Q: What does DFT-r2SCAN give for Al4Au3TiY2 (space group P-4m2)?
A: The Ti spin moment magnitude (with SOC) is 0.76 μ_B.